Calculated properties

Compound	Symmetry	Case	Functional	Substitution energy [eV]
ZrNi6Si4	P-6m2	Al substituting for Si (6-fold site), 1 in 12	PBEsol	0.53